Calculated properties

According to r²SCAN, Hf2MoN3 (space group P-3m1) has an average volume per atom of 11.1 Å^3/atom.
At the PET-OMat-S (machine-learned potential) level, Ga3PAsSb (space group No. 156) shows a lowest Γ-point phonon frequency excluding acoustic modes (imaginary reported as negative) of 48.38 cm⁻¹.